DFT results

## a-InGaZnO4 (low density, 4.75 g/cc), O atom (neighbours Ga at 1.81 Å (which has 4 O), Zn at 1.86 Å (3 O), In at 2.44 Å (4 O); 3.69 Å from the defect) at an O vacancy holding one H (charge -1; as H on metal; the missing O was bonded to 2 In and 1 Ga; nearest metals Ga at 1.7 Å, In at 2.6 Å, Ga at 3.2 Å, Zn at 3.3 Å and In at 3.5 Å)
r2SCAN meta-GGA results
remark: not checked against measurements; a learned potential made the glass; it may ionize in a larger cell; metals trap two of the electrons, and in HSE06 such forms are almost never as stable as charge +1; without the cell's charged background, about 0.2 eV higher per unit of positive charge; with the core hole its sign may differ
initial-state O 1s binding-energy shift (relative to its element's mean in the defect-free film): -0.78 eV
initial-state O 1s binding-energy shift (relative to the same atom without the defect): -1.05 eV

## AlH(CH3)2I* → Al(CH3)2I* + H* on the Al-terminated Al3Ti(110) surface
harmonic transition-state theory on RPBE//rev-vdW-DF2 results
remark: a bond is so stretched that an adsorbate may be little more than its pieces
log10 of the forward rate constant in s⁻¹ (200 °C): 11.2
log10 of the forward rate constant in s⁻¹ (300 °C): 11.4
log10 of the forward rate constant in s⁻¹ (400 °C): 11.5

## 3-atom Rh cluster on Si(100)-(2×1):F with one F on each dimer atom, lowest-energy structure found, surface reactions included
GGA-PBEsol results
remark: the same calculation in r2SCAN+rVV10 missed its lab check; may include a change of the surface itself; an atom lies within the surface; it reacts with the surface, and a lower structure may well be missing
energy per atom relative to the bulk metal: 0.24 eV
binding energy per atom against free atoms (positive if bound): 6.43 eV

## gas-phase dissociation BMeEt⁺ → BEt + CH3⁺
ωB97M-V//ωB97X-D3(BJ) results
remark: not checked against measurements
dissociation energy at 0 K: 7.11 eV

## H-atom loss on electron ionization of gaseous WHCl5 (products: WCl5⁺ + H + 2 e⁻)
ωB97M-V//ωB97X-D3(BJ) results
remark: not checked against measurements
thermochemical threshold energy at 0 K: 10.06 eV

## Cu (Fm-3m, #225), substitutional-interstitial F-H pair (F on the Cu site), 108-site cell, 4.36 Å separation, no common host neighbours, H with 6 Cu neighbours
r2SCAN meta-GGA results
shortest H-Cu distance: 1.81 Å

## w-AlN:Nd with Nd at 16.7% of cation sites, σ = 0, single SQS configuration, Al40Nd8N48
r2SCAN+rVV10 results
remark: this method missed its lab check
electromechanical coupling kt²: 5.0 %

## wurtzite AlN, (0001) film at -2% biaxial strain
GGA-PBEsol results
remark: the same calculation in r2SCAN+rVV10 missed its lab check
optical permittivity perpendicular to c: 4.49
optical permittivity along c: 4.77

## gas-phase dissociative electron attachment e⁻ + tBuSH → (CH3)2CSH + CH3⁻, parent molecule: tert-butanethiol
r2SCAN-D4//ωB97X-D3(BJ) results
remark: not checked against measurements
thermochemical threshold energy at 0 K: 3.20 eV

## gas-phase PH2(SH) fragmenting into PH(SH) and atomic hydrogen
CCSD(T)//ωB97X-D3(BJ) results
remark: not checked against measurements
bond dissociation energy at 0 K: 3.18 eV

## gas-phase dissociative ionization e⁻ + Pt(MeCp)Me3 → Pt(MeCp)Me2 + CH3⁺ + 2 e⁻
PBE0-D3(BJ)//ωB97X-D3(BJ) results
remark: not checked against measurements
thermochemical threshold energy at 0 K: 12.16 eV

## Mo(110) with one atom added on the surface, reaction Mo(hfac)* → Mo(hfac)(g) at the added Mo atom (originally bonded to 4 Mo), cell area 1.75 nm²
r2SCAN+rVV10 results
remark: not checked against measurements; a state may be metastable
desorption energy of the etch product: 7.00 eV

## freestanding (0001)-oriented α-Al2O3 (corundum structure, R-3c) film 8 cation layers thick, orientation given for a 4.8 × 4.8 × 13.0 Å bulk cell, each surface carrying 1 adsorbed H2O per 20 Å²
r2SCAN on r2SCAN+rVV10 geometries results
remark: not checked against measurements; sensitive to the arrangement of H
magnitude of the difference between its faces' vacuum levels: 0.01 eV

## Si2Cl6* on m-HfO2(001) fluorinated with 7.6 bridging F per nm², molecularly adsorbed at 0.95 per nm²
r2SCAN+rVV10 results
remark: partly dissociated, with a bond stretched by over 18%; one of several forms of this termination; the surface is metastable, as it has a lower form
net Bader charge on the adsorbate: 0.20 e
vacuum level shift on adsorption: 0.38 eV

## step in which adsorbed CH3C(CH)CHC(CH3)CH2O and adsorbed O react to give adsorbed CH3C(C)CHC(CH3)CH2O and adsorbed OH on Ru(10-11)
harmonic transition-state theory on optB88-vdW//rev-vdW-DF2 results
remark: the same calculation in rev-vdW-DF2 missed its lab check on barriers
log10 of the forward rate constant in s⁻¹ (200 °C, per site at unit coverages): 0.8
log10 of the forward rate constant in s⁻¹ (300 °C, per site at unit coverages): 3.0
log10 of the forward rate constant in s⁻¹ (400 °C, per site at unit coverages): 4.6
log10 of the backward rate constant in s⁻¹ (300 °C, per site at unit coverages): 3.9

## the gas-phase dissociative ionization e⁻ + disilazane → SiH3NH⁺ (rearranged) + SiH3 + 2 e⁻
PBE0-D3(BJ)//ωB97X-D3(BJ) results
remark: not checked against measurements
thermochemical threshold energy at 0 K: 10.33 eV

## Co atom at an interstitial site inside a suspended 1T-SnS2 monolayer
dielectric-dependent range-separated hybrid r2SCAN results
remark: a further charge may be stable
highest stable charge: 2 e
lowest stable charge: -1 e

## gas-phase dissociative ionization e⁻ + AlMe2(OPh) → AlMe(OPh)⁺ (rearranged) + CH3 + 2 e⁻
PBE0-D3(BJ)//ωB97X-D3(BJ) results
remark: not checked against measurements
thermochemical threshold energy at 0 K: 9.74 eV

## RuF3 on RuAl(100) with Al termination and an F precoverage of 11.2 per nm², A = 1.07 nm²
rev-vdW-DF2 results
remark: the surface itself rearranges; the layer rearranges into a higher form than its reference, and a lower one may exist
net Bader charge on the adsorbate: -2.26 e
work function change on adsorption: 0.26 eV
highest harmonic wavenumber of the adsorbate: 605 cm-1

## the gas-phase dissociation Ru(CO)4(NCMe)⁺ → Ru(CO)4⁺ + MeCN, NCMe: acetonitrile
ωB97M-V//ωB97X-D3(BJ) results
remark: not checked against measurements; far from the other functionals
dissociation energy at 0 K: 1.56 eV

## alpha-quartz SiO2, Fe_i, net spin moment: 4 μB for charge 0, 3 μB for charge -1
HISS results
remark: such values missed their lab check
relaxation energy (charge 0, from the geometry of charge -1): 1.40 eV
relaxation energy (charge -1, from the geometry of charge 0): 1.14 eV

## an isolated pair of neutral Cd and Bi atoms, lowest electronic state found, spin-unrestricted
scalar-relativistic MP2 results
remark: unlike r2SCAN's
net number of unpaired spins (2.4 Å apart): 3

## 2H-WS2 (P63/mmc) substitutionally doped with phosphorus to 7.7×10²⁰ cm⁻³ (2.08% of the sulfur sites), layered crystal in bulk form, neutral dopant superlattice, r2SCAN+rVV10 cell parameters of the undoped host, SOC excluded
TASK on r2SCAN+rVV10 geometries results
remark: not checked against measurements
number of free holes per dopant: 1

## clean W(110), Mo(CO)6 adsorbed on a full inhibitor layer of octylphosphonic acid (bound by OctPO3H2 → PC8H18O3* + ½ H2; 5.4 per nm²), less one molecule per cell,, supercell area of 1.48 nm²
r2SCAN+rVV10 results
remark: the reference layer relaxed to a lower form
shortest distance from the molecule's O to an inhibitor's H: 2.44 Å
height of the precursor's Mo above the undisturbed layer's top heavy atom: 1.6 Å
net Bader charge of the adsorbed molecule: -0.17 e

## TiN (Fm-3m, #225), (7 -1 1) face, unreconstructed, vicinal to (100), second most stable step-edge termination (PBEsol, mid-range chemical potentials), lowest-coordinated atom 3-fold Ti, deficit of 0.5 N atoms per period relative to bulk plus terraces
LDA on rescaled PBEsol geometries results
remark: not checked against measurements
surface energy (chemical potentials midway between the pure elements' limits): 2.42 J/m²

## amidine formation on Rh(111) via Me-amd(ad) + CH3CH2OH(ad) → HMe-amd(ad) + CH3CH2O(ad), HMe-amd: N,N'-dimethylacetamidine, Me-amd: N,N'-dimethylacetamidinate
RPBE//rev-vdW-DF2 results
remark: not checked against measurements
reaction energy (each species adsorbed separately): 0.33 eV

## β-Si3N4(0001) (6.0 NH2/nm², 6.0 NH/nm²), Cl atom (bonded to B; accepting an H bond from N; one of 3 alike) of intact adsorbed BCl3, at a coverage of 0.67/nm²
HSE06 ΔSCF on r2SCAN+rVV10 geometries results
remark: its lab check passed, but had no case like this
core-level Cl 2p3/2 binding energy (from the vacuum level of the adsorbate-free surface, calibrated to one measured line): 203.09 eV

## a shorted capacitor of polar (Pca21) Hf0.5Zr0.5O2 (001) between Ti-ended TiN(111) electrodes, 8 cation planes thick, ordered alloy, rock-salt TiN strained to fit the film, abrupt single-domain model, polarization counted from cubic fluorite, with 1/6 O added for each outermost cation at its top interface, polarized toward the top interface, planes counted from the interface that the polarization points away from
r2SCAN+rVV10 results
remark: not checked against measurements
out-of-plane polar cation-anion offset in cation plane 2: 0.27 Å
out-of-plane polar cation-anion offset in cation plane 3: 0.28 Å
out-of-plane polar cation-anion offset in cation plane 4: 0.28 Å
out-of-plane polar cation-anion offset in cation plane 5: 0.28 Å
out-of-plane polar cation-anion offset in cation plane 6: 0.28 Å
out-of-plane polar cation-anion offset in cation plane 7: 0.20 Å

## the gas-phase reaction CH2CHCHCCH2 → CH2CCHCCH + H2
ωB97M-V//PBE0-D3(BJ) results
remark: not checked against measurements
reaction enthalpy at 298 K: 188.7 kJ/mol

## amorphous In2O3 (a-In2O3), In atom (neighbours O at 2.09, 2.12, 2.14, 2.17 and 2.20 Å; nearest metal In at 3.09 Å; 2.15 Å from the defect) at an O vacancy (charge +2; the missing O was bonded to 3 In; nearest metals In at 2.2 Å, In at 2.6 Å, In at 2.7 Å, In at 3.4 Å and In at 3.7 Å)
HSE06 on r2SCAN geometries results
remark: such values missed their lab check, which had only other elements; a learned potential made the glass; includes a lasting rearrangement of the glass
quadrupole coupling C_Q of ¹¹⁵In: 323 MHz
field-gradient asymmetry η: 0.55

## amorphous indium-gallium oxide (3:1 In:Ga), O atom (bonded to 4 In at 2.11 to 2.45 Å), defect-free, melt-quenched sample 2
HSE06 on r2SCAN geometries results
remark: such values missed their lab check; a learned potential made the glass
quadrupole coupling C_Q of ¹⁷O: 2.71 MHz

## Σ9 (221)[1-10] symmetric tilt grain boundary in rock-salt MgO
HSE06 hybrid DFT results
remark: not checked against measurements
work of separation: 2.49 J/m²